First-principles data

We ran AM05 on a phosphorus-on-germanium substitution (site 1 of 3) in hexagonal ordered Ge0.75Si0.25 [No. 187] (sublattice concentration 1/24) and found that its substitution energy is 0.27 eV.

We ran rigid-ion Morse (force field) on orthorhombic ordered Ge0.5Sn0.5O2 (010) [No. 65] (13.3 Å slab) and found that its surface energy is 1.89 J/m2.

When monoclinic ordered Hf0.5Zr0.5O2 (010) [No. 11] (7.1 Å slab) is calculated with r²SCAN+rVV10, the ionization energy is 6.11 eV.

We ran DFT (LDA) on a neutral boron interstitial defect in C15 ZrZn2 [No. 227] (24-atom simulation cell) and found that its density of states within about 0.4 eV of the Fermi level is 0.770 states/eV per atom.

We ran LAK on monoclinic BaNCSCl [No. 11] (remark: doubtful: it includes the strain energy of another functional's geometry) and found that its energy of formation is -1.40 eV/atom.

We ran DFT-PBEsol on trigonal CrPtTe2 (11-20) [No. 164] (6.2 Å slab) and found that its net moment is 0.83 μB/atom.

In experiments on bulk AlN (adamantine, P63mc), the band gap is 6.2 eV (300 K). We ran HSE06@PBE on aluminum nitride (10-10) (16.1 Å slab) and found that its computed smallest direct gap is 4.181 eV.

When monoclinic InGa5As3Sb3 [No. 8] is calculated with DFT-PBE, the lattice constant a is 14.21 Å, the lattice constant b is 4.286 Å, the lattice constant c is 12.10 Å, the density is 5.246 g/cm³, the mean distance to the nearest neighbour is 2.571 Å and the β of the conventional cell is 115.2 °.

We ran PW91 on orthorhombic ordered Mg0.5Cd0.5F2 [No. 65] (subjected to +1.5% equibiaxial strain parallel to (010), a {110} plane of the underlying tetragonal lattice) and found that its computed widest gap near the Fermi level is 4.109 eV and its computed gap between filled and empty levels is 4.109 eV.

We ran HSE06@PBE on a (100)-cut slab of Mg5ZnO6 (thickness ≈ 13 Å, Sn substituted for the outermost Mg) and found that its ionization energy is 5.55 eV.

When the (001) surface of AgAl [I41/amd] (8.4 Å film) is calculated with DFT-r2SCAN (remark: doubtful: it includes the strain energy of another functional's geometry), the surface energy is 1.12 J/m2.

When a sheet of WMoSeTe3 [Pm] (1 layer) is calculated with PBE0@PBE (remark: doubtful), the electron affinity is 3.20 eV.

We ran DFT-PBEsol on monoclinic barium pernitride (010) [No. 15] (4.4 Å slab) and found that its density of states within about 0.2 eV of the Fermi level is 0.547 states/eV per atom.

We ran DFT-PBE on rock-salt barium monoxide [No. 225] and found that its volume is 22.1 Å³/atom.

When orthorhombic VTiSi2 (010) [No. 65] (4.2 Å slab) is calculated with DFT-PBEsol, the work function is 3.92 eV.

We ran revPBE+D3(BJ) on trigonal ordered CuIn0.5Ga0.5O2 (10-10) [No. 164] (13.6 Å slab) and found that its computed smallest direct gap is 0.706 eV.

We ran MACE-MPA-0 (machine-learned potential) on the (001) surface of MoGe [P213] (10.0 Å film) and found that its surface energy is 1.65 J/m2.

Experimentally, Mo (bcc, Im-3m) has a mean surface energy of 2.2 J/m². We ran spline MEAM (force field) on molybdenum (001) (9.5 Å slab) and found that its surface energy is 2.88 J/m2.

In experiments on GaP (cubic, F-43m), the electron affinity is 3.8 eV. When hexagonal gallium(III) phosphide (11-20) (3.8 Å slab) is calculated with PBE+D3(BJ), the electron affinity is 3.81 eV.

We ran SevenNet-l3i5+D3(BJ) (machine-learned potential) on monoclinic ordered W0.25Mo0.75SeS0.5Te0.5 [No. 6] and found that its bulk modulus is 50 GPa.

When an aluminum-on-silicon substitution (site 2 of 3) in orthorhombic SnSi5Ge6 [No. 25] (sublattice concentration 1/10) is calculated with DFT-PBEsol, the lattice constant a is 3.996 Å, the lattice constant b is 11.97 Å, the lattice constant c is 5.684 Å, the mean distance from the doped site to its 4 nearest neighbours is 2.459 Å and the change in volume per atom is 0.898 %.

When MnFePdNi [Pmm2] is calculated with PET-OMat-S (machine-learned potential), the bulk modulus is 145 GPa.

We ran WC on Ni substituting for Pd in PdPb2 [I4/mcm] (1 in 8) and found that its density of states within about 0.4 eV of the Fermi level is 0.510 states/eV per atom.

When a neutral Al vacancy (site 4 of 4) in Ga2Al4PAs5 [Cm] (36-atom cell) is calculated with DFT-r2SCAN (remark: doubtful), the net spin moment of the cell is 0.260 μB and the largest spin moment on one atom is 0.043 μB.